Computed values

Formula & System & Functional & Remark & Result \\
\hline
the aqueous cleavage of the Si-O bond of Si(CH3)2(OH)-OSiH3 (a cluster model of a low-k organosilicate) by water & 3 further explicit waters, in pure water, associative path & ωB97M-V/C-PCM//B3LYP-D4 & this method missed its lab check & Gibbs energy barrier at 25 °C (largest rise from the reactants or any minimum reached first) 137.2 kJ/mol; log10 of the Eyring rate per bond in s⁻¹ (25 °C, in pure water) -11.2 \\
aqueous Si-O scission with HCl as the etching species (SiF₃-OSiH₃ cluster for SiO₂) & 3 extra explicit H2O, [preassociated etchant] = 1 M, associative mechanism & PBE0-D3(BJ)/SMD//B3LYP-D4 & this method missed its lab check & Gibbs energy barrier at 25 °C (largest rise from the reactants or any minimum reached first) 83.8 kJ/mol; log10 of the Eyring rate per bond in s⁻¹ (25 °C, 1 mol/L of preassociated etchant) -1.9 \\
Al-N bond breaking by OH⁻(aq) in AlN modeled as an Al(OH)₂(H₂O)-NHAl(OH)₂(H₂O) cluster & with 3 extra water molecules treated explicitly, 1 mol L⁻¹ etchant, via hydrolysis & LC-ωPBE-D3(BJ)/SMD//B3LYP-D4 & this method missed its lab check; the metal has fewer neighbors than in many solids, so may react far more easily than its film; the metal may hold too few waters; ωB97M-V's barriers on metals are below measured ones; forms with a further bridge, which can be much lower, were left out & Gibbs energy barrier at 25 °C (largest rise from the reactants or any minimum reached first) 54.8 kJ/mol; log10 of the Eyring rate per bond in s⁻¹ (25 °C, 1 mol/L of etchant) 3.2 \\
Ge–H bond breaking by F⁻ attack on Ge(SiH₃)₂F-H in water (cluster model for SiGe) & 3 additional explicit waters, etchant concentration 1 mol/L, associative mechanism, alternative to the lowest-energy path located & ωB97M-V/SMD//B3LYP-D4 & this method missed its lab check; rough, as a constrained structure stands in for a saddle; ωB97M-V's barriers for Ge and SiGe are far above those from measured etch rates & Gibbs energy barrier at 25 °C (largest rise from the reactants or any minimum reached first) 153.7 kJ/mol \\
acid attack by aqueous H₃O⁺ on the silicon nitride model cluster Si(NH₂)₂F-NHSiH₃ with hydrolysis of its Si–N bond & no further explicit waters, etchant at 1 mol/L, an alternative to the lowest path found, associative path & r2SCAN-D4/SMD//B3LYP-D4 & this method missed its lab check; with so few waters the separated reactants lie too high, so the etchant seems too reactive; ωB97M-V's Si-N barriers are far below those from measured etch rates & Gibbs energy barrier at 25 °C (largest rise from the reactants or any minimum reached first) 133.3 kJ/mol \\
aqueous cleavage of the Si-O bond of Si(OSiH3)2(CH3)-OSiH3 (a cluster model of a low-k organosilicate) by water (helped by F⁻) & microsolvated by 3 extra waters, 1 mol/L etchant, associative route & LC-ωPBE-D3(BJ)/SMD//B3LYP-D4 & this method missed its lab check & Gibbs energy barrier at 25 °C (largest rise from the reactants or any minimum reached first) 109.9 kJ/mol; log10 of the Eyring rate per bond in s⁻¹ (25 °C, 1 mol/L of etchant) -6.5 \\
aqueous Si-O scission with NH₃ as the etching species (Si(OH)₂F-OSiH₃ cluster for SiO₂) & microsolvated by 3 extra waters, 1 mol/L etchant, associative route & PBE0-D3(BJ)/SMD//B3LYP-D4 & this method missed its lab check & Gibbs energy barrier at 25 °C (largest rise from the reactants or any minimum reached first) 91.9 kJ/mol; log10 of the Eyring rate per bond in s⁻¹ (25 °C, 1 mol/L of etchant) -3.3 \\
aqueous-phase Si–N bond cleavage by H2O in the silicon nitride model cluster Si(NH₂)(OH)₂-NH₂ & associative reaction in pure water with 3 more waters included explicitly & PBE0-D3(BJ)/SMD//B3LYP-D4 & this method missed its lab check; ωB97M-V's Si-N barriers are far below those from measured etch rates & Gibbs energy barrier at 25 °C (largest rise from the reactants or any minimum reached first) 52.2 kJ/mol; log10 of the Eyring rate per bond in s⁻¹ (25 °C, in pure water) 3.6 \\
Si-O bond breaking by HF₂⁻(aq) in SiO₂ modeled as a Si(OH)F₂-OSiH₃ cluster & microsolvated by 4 extra waters, 1 mol/L etchant, associative route & ωB97M-V/SMD//B3LYP-D4 & this method missed its lab check & Gibbs energy barrier at 25 °C (largest rise from the reactants or any minimum reached first, even off the path) 32.8 kJ/mol; log10 of the Eyring rate per bond in s⁻¹ (25 °C, 1 mol/L of etchant) 7.1 \\
reaction of aqueous HF with Si(SiH₃)₃-H (a cluster model of silicon) that breaks the Si-H bond & 1 M etchant, +3 explicit H2O, direct reaction, no adduct formed & ωB97M-V/C-PCM//B3LYP-D4 & this method missed its lab check & Gibbs energy barrier at 25 °C (largest rise from the reactants or any minimum reached first) 117.1 kJ/mol; log10 of the Eyring rate per bond in s⁻¹ (25 °C, 1 mol/L of etchant) -7.7 \\
dimer opening by HF₂⁻ in water at the Si-Si bond of SiH-Si (silicon cluster model: Si9 cage from Si(100), H-terminated) & microsolvated by 3 extra waters, 1 mol/L etchant, associative route & ωB97M-V/SMD//B3LYP-D4 & this method missed its lab check & Gibbs energy barrier at 25 °C (largest rise from the reactants or any minimum reached first) 73.5 kJ/mol; log10 of the Eyring rate per bond in s⁻¹ (25 °C, 1 mol/L of etchant) -0.1; log10 of the second-order Eyring rate constant per bond in L mol⁻¹ s⁻¹ (25 °C, dilute limit) -0.1 \\
aqueous cleavage of the Si-O bond of Si(CH3)3-OSi(OH)3 (a cluster model of a silylated oxide or low-k film) by HF with H3O⁺ & 3 additional explicit water molecules, 1 M preassociated etchant, direct pathway without adduct formation & r2SCAN-D4/SMD//B3LYP-D4 & this method missed its lab check & Gibbs energy barrier at 25 °C (largest rise from the reactants or any minimum reached first) 95.6 kJ/mol; log10 of the Eyring rate per bond in s⁻¹ (25 °C, 1 mol/L of preassociated etchant) -4.0 \\